With r²SCAN, we obtain for rhombohedral sodium lutetium oxide (NaLuO2) (R-3m, no. 166) a volume of 13.1 Å³ per atom.